Calculated properties

We ran LAK on r2SCAN geometries on an O atom (bonded to 1 In, 1 Ga and 1 Zn; 3.74 Å from the defect) at interstitial H (charge -1; as a hydroxyl; nearest metals Zn at 2.3 Å, In at 2.5 Å, In at 2.6 Å, In at 2.7 Å and In at 2.9 Å) in non-crystalline InGaZnO4 formed by cooling at 270 kelvin per picosecond (remark: such values missed their lab check; a learned potential made the glass; metals trap two of the electrons, and in HSE06 such forms are almost never as stable as charge +1) and found that its ¹⁷O C_Q is 4.67 MHz.

We ran HSE06-D3(BJ)//r2SCAN+rVV10 with a CCSD(T) cluster correction on the etch step (*O)2Si(OH)2 + H2O(g) → (*O)Si(OH)3 + *OH (H2O breaking the Si-O back bond, with a neighbouring group of the surface as the proton's relay; once the site has reacted with 1 H2O) on amorphous SiO2 with 4.1 OH per nm² (at the Si that starts bonded to O at 1.62, O at 1.63, O at 1.63 and O at 1.64 Å, whose 1.64 Å bond breaks, 1.45 nm² cell) (remark: r2SCAN+rVV10 missed its lab check on barriers; one patch of a glass that a learned potential made; one site of one small amorphous model; the surface is metastable, as it has a lower form) and found that its reaction barrier measured from the adsorbed initial state is 2.47 eV, its transition state energy ETS referenced to the free reactants is 1.76 eV and its reverse barrier height is 1.93 eV.